tetragonal Cr5Ir (P4/mmm, #123) (under biaxial strain of +1.5% in the (001) plane) was studied in r2SCAN (remark: doubtful), where its DOS near EF (about ±0.2 eV) equals 0.561 states/eV per atom, its spin polarization near EF equals 60.87 % and its largest single-site spin moment (m_max) equals 2.057 Bohr magnetons. FePdNi (Imm2) was studied in PBEsol, where its formation energy from the elements equals -0.03 eV per atom. Within rev-vdW-DF2, trigonal Al6SSe5 (P3m1, #156) is found to have a hole conductivity effective mass (directional harmonic mean) of 0.427 mₑ. Mn2CoSi (I4/mmm) was studied in r2SCAN (remark: doubtful), where its lowest zone-center optical phonon frequency (negative if imaginary) equals 172.5 1/cm. rhombohedral NiO6VY2 (R-3, #148) was studied in r2SCAN (remark: doubtful), where its theoretical density equals 5.797 g/cm^3, its mean nearest-neighbour (NN) spacing equals 1.984 Å, its cell parameter a equals 5.457 Å, its unit-cell parameter c equals 12.78 Å and its ⟨d⟩ from the Y site to its 3 NNs equals 2.213 Å. Within MS0, trigonal Ge5SiSn6 (P3m1, #156) (remark: doubtful: it includes the strain energy of another functional's geometry) is found to have a formation energy from the elements of 0.14 eV per atom. Within vdW-DF-cx, orthorhombic BrClFH3Pb (Pnma, #62) (lattice fixed to that of SnH3BrClF) is found to have an electron band mass of 1.94 mₑ. orthorhombic HgPbSe2 (Pmc21, #26) was studied in MN15-L, where its hole conductivity effective mass (directional harmonic mean) equals 0.586 mₑ. Within optB88-vdW, cubic Li7Rh (Fm-3m, #225) ([001]–[110] shear strain: +1.12%) is found to have a calculated band gap Eg of 0.00 eV. trigonal BaPd2Sb2Sc (P-3m1, #164) was studied in MS-PBEl, where its formation energy from the elements equals -1.06 eV per atom. trigonal CuF6Hf (P-3, #147) was studied in r2SCAN (remark: doubtful: it includes the strain energy of another functional's geometry), where its formation energy from the elements equals -3.08 eV per atom. triclinic Au3CuIr4Ni2Pt6 (P1, #1) was studied in HSE06, where its DOS near EF (about ±0.4 eV) equals 0.702 states/eV per atom.